- CsCeZn2Br8 (space group R-3): r2SCAN+U occupation n_5p per Cs atom 6.0, VBM-referenced center of mass of the occupied Cs 5p partial DOS -7.08 eV, occupation n_5d per Ce atom 1.5, occupation n_4f per Ce atom 1.2, VBM-referenced center of mass of the occupied Ce 4f partial DOS -0.10 eV, occupation n_3d per Zn atom 10
- NaCo(HCO2)3 (space group C2): r2SCAN+U occupation n_2p per O atom 4.8, VBM-referenced center of mass of the occupied O 2p partial DOS -3.56 eV
- LuCo₄B₄ (space group P4₂/nmc, #137): r2SCAN occupation n_2p per B atom 2.6, B 2p-band center vs. EF (occupied states) -4.73 eV
- ScCo2RhC (space group P4/mmm): r2SCAN occupation n_2p per C atom 3.5, C 2p-band center vs. EF (occupied states) -5.58 eV
- Gd₃Tl₅ (space group Cmcm, #63): r2SCAN occupation n_6p per Tl atom 2.0, Tl 6p-band center vs. EF (occupied states) -2.37 eV
- Rb2NaVF6 (space group R-3m): r2SCAN+U occupation n_4p per Rb atom 6.0, VBM-referenced center of mass of the occupied Rb 4p partial DOS -9.96 eV, occupation n_3d per V atom 2.9, VBM-referenced center of mass of the occupied V 3d partial DOS -2.39 eV, occupation n_2p per F atom 5.7, VBM-referenced center of mass of the occupied F 2p partial DOS -4.51 eV
- AlSnO3 (space group P-31m): r2SCAN occupation n_2p per O atom 5.1, VBM-referenced center of mass of the occupied O 2p partial DOS -2.64 eV
- MgRh₃B (space group Imm2, #44): r2SCAN occupation n_4d per Rh atom 8.3, Rh 4d-band center vs. EF (occupied states) -2.84 eV, occupation n_2p per B atom 2.4, B 2p-band center vs. EF (occupied states) -4.55 eV
- ScAlGe₂ (space group I4/mmm, #139): r2SCAN occupation n_3d per Sc atom 2.0, Sc 3d-band center vs. EF (occupied states) -2.62 eV, occupation n_3p per Al atom 2.1, Al 3p-band center vs. EF (occupied states) -5.39 eV, occupation n_4s per Ge atom 1.5, Ge 4s-band center vs. EF (occupied states) -8.56 eV
- Na5Mg2Tl4 (space group P2/m): r2SCAN occupation n_6s per Tl atom 1.7, Tl 6s-band center vs. EF (occupied states) -6.43 eV, occupation n_6p per Tl atom 2.6, Tl 6p-band center vs. EF (occupied states) -1.60 eV
- KCuTiSe₂S (space group P2₁/m, #11): r2SCAN occupation n_3p per K atom 6.0, VBM-referenced center of mass of the occupied K 3p partial DOS -14.52 eV, occupation n_3d per Cu atom 9.7, VBM-referenced center of mass of the occupied Cu 3d partial DOS -2.72 eV, occupation n_3d per Ti atom 2.6, VBM-referenced center of mass of the occupied Ti 3d partial DOS -3.25 eV
- Sc₄IrPd₃ (space group P4/mmm, #123): r2SCAN occupation n_3d per Sc atom 1.8, Sc 3d-band center vs. EF (occupied states) -2.69 eV, occupation n_5d per Ir atom 8.1, Ir 5d-band center vs. EF (occupied states) -3.23 eV, occupation n_4d per Pd atom 9.3, Pd 4d-band center vs. EF (occupied states) -3.72 eV
- Ti₃MnCo₂ (space group P4/mmm, #123): r2SCAN occupation n_3d per Ti atom 2.9, Ti 3d-band center vs. EF (occupied states) -2.11 eV, occupation n_3d per Mn atom 6.0, Mn 3d-band center vs. EF (occupied states) -1.39 eV, occupation n_3d per Co atom 7.8, Co 3d-band center vs. EF (occupied states) -2.43 eV
- Sc5MgRh4 (space group P4/mmm): r2SCAN occupation n_3d per Sc atom 1.8, Sc 3d-band center vs. EF (occupied states) -2.47 eV, occupation n_4d per Rh atom 8.4, Rh 4d-band center vs. EF (occupied states) -3.02 eV
- Mg₃Cu₈Ga (space group R3m, #160): r2SCAN occupation n_3d per Cu atom 9.8, Cu 3d-band center vs. EF (occupied states) -3.15 eV, occupation n_4s per Ga atom 1.5, Ga 4s-band center vs. EF (occupied states) -6.18 eV, occupation n_4p per Ga atom 3.0, Ga 4p-band center vs. EF (occupied states) -3.33 eV
- Ca₃Pd₃Ga₈ (space group C2/m, #12): r2SCAN occupation n_4d per Pd atom 9.3, Pd 4d-band center vs. EF (occupied states) -3.62 eV, occupation n_4s per Ga atom 1.2, Ga 4s-band center vs. EF (occupied states) -6.51 eV, occupation n_4p per Ga atom 2.3, Ga 4p-band center vs. EF (occupied states) -3.22 eV
- TlPuV2O8 (space group C2/m): r2SCAN+U occupation n_5f per Pu atom 4.6, VBM-referenced center of mass of the occupied Pu 5f partial DOS -1.92 eV, occupation n_3d per V atom 2.9, VBM-referenced center of mass of the occupied V 3d partial DOS -3.10 eV, occupation n_2p per O atom 4.7, VBM-referenced center of mass of the occupied O 2p partial DOS -2.22 eV
- Au₄BiSb₃ (space group Pm3̄m, #221): r2SCAN occupation n_5d per Au atom 9.6, Au 5d-band center vs. EF (occupied states) -4.81 eV, occupation n_6s per Bi atom 1.9, Bi 6s-band center vs. EF (occupied states) -11.16 eV, occupation n_6p per Bi atom 3.2, Bi 6p-band center vs. EF (occupied states) -3.49 eV
- MgCu₈Ga₃ (space group P3m1, #156): r2SCAN occupation n_3d per Cu atom 9.8, Cu 3d-band center vs. EF (occupied states) -3.18 eV, occupation n_4s per Ga atom 1.3, Ga 4s-band center vs. EF (occupied states) -6.35 eV, occupation n_4p per Ga atom 2.7, Ga 4p-band center vs. EF (occupied states) -3.75 eV
- ordered Rb₀.₅K₁.₅SeO₃ (space group P3̄, #147): r2SCAN occupation n_2p per O atom 5.0, VBM-referenced center of mass of the occupied O 2p partial DOS -1.98 eV
- BaAu2Sn2 (space group P4/nmm): r2SCAN occupation n_5p per Sn atom 3.1, Sn 5p-band center vs. EF (occupied states) -2.82 eV
- NiInPuO₆ (space group P3̄1c, #163): r2SCAN+U occupation n_6d per Pu atom 1.6, VBM-referenced center of mass of the occupied Pu 6d partial DOS -3.88 eV, occupation n_5f per Pu atom 4.7, VBM-referenced center of mass of the occupied Pu 5f partial DOS -2.08 eV, occupation n_2p per O atom 4.6, VBM-referenced center of mass of the occupied O 2p partial DOS -2.50 eV
- Mn₂AsTe₂ (space group R3̄m, #166): r2SCAN+rVV10 occupation n_5s per Te atom 1.9, Te 5s-band center vs. EF (occupied states) -11.23 eV, occupation n_5p per Te atom 4.4, Te 5p-band center vs. EF (occupied states) -2.80 eV
- Mg3Pd2AgIn3 (space group P-62m): r2SCAN occupation n_4d per Pd atom 9.5, Pd 4d-band center vs. EF (occupied states) -3.00 eV, occupation n_4d per Ag atom 9.8, Ag 4d-band center vs. EF (occupied states) -5.64 eV, occupation n_5s per In atom 1.4, In 5s-band center vs. EF (occupied states) -5.77 eV